Simulation summary

formula, space group, system, theory, remark, result
CrPt5, Cmmm, -, LDA, -, electronic density of states near the Fermi level (within about 0.2 eV) 1.323 states/eV per atom; degree of spin polarisation around EF 38.61 %; largest local spin magnetic moment μ_spin 2.075 Bohr magnetons
hexagonal NbSiC₂, P6₃mc, -, PBEsol, -, electronic density of states near the Fermi level (within about 0.2 eV) 0.414 states/eV per atom
monoclinic TaTi₂S₂Se₄, Cm, ε_biax = -1.5% in the (001) plane, HSEsol, -, electronic density of states near the Fermi level (within about 0.2 eV) 0.317 states/eV per atom
rhombohedral Mg₂YWO₆, R3, -, mBEEF, -, electronic density of states near the Fermi level (within about 0.2 eV) 0.739 states/eV per atom
monoclinic AuPTe, Cm, [010] axis strained uniaxially by -2.4%, r2SCAN, doubtful: it relaxed to a cell whose proportions differ from the given one's by over 8%, electronic density of states near the Fermi level (within about 0.2 eV) 0.231 states/eV per atom; average vF 6.388 10⁵ m/s; strain-induced change in total energy 5.032 meV/atom; tension-positive uniaxial stress -2.714 GPa
Rh3Co5, I-4m2, on the lattice of Rh3Ir5, rMS-RPBEl, -, electronic density of states near the Fermi level (within about 0.2 eV) 0.954 states/eV per atom; degree of spin polarisation around EF -42.60 %; largest local spin magnetic moment μ_spin 2.183 Bohr magnetons
La5Ag4Al, P4/mmm, -, OFR2, -, electronic density of states near the Fermi level (within about 0.2 eV) 0.923 states/eV per atom
delafossite PdCoO₂, R-3m, +3.6% shear deformation between [1-100] and [0001], r2SCAN, -, electronic density of states near the Fermi level (within about 0.2 eV) 0.135 states/eV per atom
Ce3Co2Zn2, C2/m, at 3 GPa, SOGGA, -, electronic density of states near the Fermi level (within about 0.2 eV) 1.535 states/eV per atom
tetragonal TaW₆Co, P4/mmm, constrained to the TaW₆Mo lattice, optB88-vdW+SOC, -, electronic density of states near the Fermi level (within about 0.2 eV) 0.740 states/eV per atom; largest local spin magnetic moment μ_spin 1.318 Bohr magnetons; highest atom-resolved orbital moment mL in absolute value 0.155 Bohr magnetons
tetragonal Y₂RePt₃Si₄, P-4m2, -, PBEsol+SOC, -, electronic density of states near the Fermi level (within about 0.2 eV) 0.382 states/eV per atom
Sc4RuAg3, P4/mmm, -, revTPSS, -, electronic density of states near the Fermi level (within about 0.2 eV) 0.762 states/eV per atom
monoclinic SnPd₂SbBi₂, Cm, -, rev-vdW-DF2, doubtful, electronic density of states near the Fermi level (within about 0.2 eV) 0.466 states/eV per atom
B2 CuZr, -, [111] axis strained uniaxially by +1.5%, PBEsol, -, electronic density of states near the Fermi level (within about 0.2 eV) 1.355 states/eV per atom; average vF 3.039 10⁵ m/s; strain-induced change in total energy 1.293 meV/atom; tension-positive uniaxial stress 1.732 GPa
orthorhombic ordered Sn₀.₅Ge₀.₅InP₂, Fmm2, ε_biax = -1.5% in the (001) plane, LDA, -, electronic density of states near the Fermi level (within about 0.2 eV) 0.134 states/eV per atom
Nb2BiS6, C2/m, -1.5% biaxial strain in the (001) plane, HSE12s, -, electronic density of states near the Fermi level (within about 0.2 eV) 0.107 states/eV per atom
orthorhombic ScGe₂, Cmcm, -, TM, -, electronic density of states near the Fermi level (within about 0.2 eV) 0.392 states/eV per atom
HgPb2SnTe4, P2/m, -, r2SCAN, -, electronic density of states near the Fermi level (within about 0.2 eV) 0.217 states/eV per atom
Ti2GaC MAX phase, P63/mmc, -1.2% uniaxial strain along [0001], MS-PBEl, -, electronic density of states near the Fermi level (within about 0.2 eV) 0.338 states/eV per atom; strain-induced change in total energy 1.340 meV/atom; tension-positive uniaxial stress -3.112 GPa
tetragonal MoMn₂Al₅, I4/mmm, -, r2SCAN, -, electronic density of states near the Fermi level (within about 0.2 eV) 0.438 states/eV per atom; degree of spin polarisation around EF 18.77 %; largest local spin magnetic moment μ_spin 2.774 Bohr magnetons
rhombohedral In₂Al₃N₃P₂, R3m, constrained to the Ga₂Al₃N₃P₂ lattice, MS0, -, electronic density of states near the Fermi level (within about 0.2 eV) 0.072 states/eV per atom
trigonal VPt₂Se₃Te₃, P3m1, -, rev-vdW-DF2, -, electronic density of states near the Fermi level (within about 0.2 eV) 0.459 states/eV per atom; degree of spin polarisation around EF 62.90 %; largest local spin magnetic moment μ_spin 1.694 Bohr magnetons
ZrAu4, I4/m, +1% biaxial strain in the (001) plane, LDA, -, electronic density of states near the Fermi level (within about 0.2 eV) 0.381 states/eV per atom
NbMo2Se2Te4, P3m1, -, r²SCAN+rVV10, -, electronic density of states near the Fermi level (within about 0.2 eV) 0.494 states/eV per atom
Pd3Si, Pm-3m, on the lattice of Ni3Si, LDA, -, electronic density of states near the Fermi level (within about 0.2 eV) 0.249 states/eV per atom; average vF 3.406 10⁵ m/s
HfRu5Al4, P4/mmm, at 5 GPa, LDA, -, electronic density of states near the Fermi level (within about 0.2 eV) 0.776 states/eV per atom
LaZrPd6, P4/mmm, "+1.5% uniaxial strain along [100], other dimensions held", WC, -, electronic density of states near the Fermi level (within about 0.2 eV) 0.190 states/eV per atom
trigonal CoNi₄Al₅, P3m1, ε_biax = -2.4% in the (0001) plane, LDA, -, electronic density of states near the Fermi level (within about 0.2 eV) 0.703 states/eV per atom; degree of spin polarisation around EF -18.63 %; largest local spin magnetic moment μ_spin 0.856 Bohr magnetons; strain-induced change in total energy 13.29 meV/atom; avg. in-plane stress (+ = tension) -7.614 GPa
orthorhombic NbMoCu₃Al₃, Pmm2, [001] axis strained uniaxially by +1.2%, LDA, -, electronic density of states near the Fermi level (within about 0.2 eV) 0.571 states/eV per atom
TaPt3, Pm-3m, +2% biaxial strain in the (110) plane, HSE06, -, electronic density of states near the Fermi level (within about 0.2 eV) 0.882 states/eV per atom; average vF 3.396 10⁵ m/s
tetragonal Fe₄IrCuGe₂, P-4m2, -, HISS, -, electronic density of states near the Fermi level (within about 0.2 eV) 0.193 states/eV per atom; degree of spin polarisation around EF 14.76 %; largest local spin magnetic moment μ_spin 3.294 Bohr magnetons
GeBi2Se2Te2, R-3m, at 4 GPa, BLYP, -, electronic density of states near the Fermi level (within about 0.2 eV) 0.435 states/eV per atom